When MnFe2O4 (spinel, Fd-3m) is measured, the formation enthalpy is -293.5 kcal/mol (298 K, galvanic cell EMF). At the r2SCAN+U level, MnFe2O4 (Ima2) shows a ΔH_f of -1.8 eV per atom.
At the r2SCAN level, ordered Sr0.4Ca0.6N2 (I4/mmm) shows a ΔH_f of -0.6 eV per atom.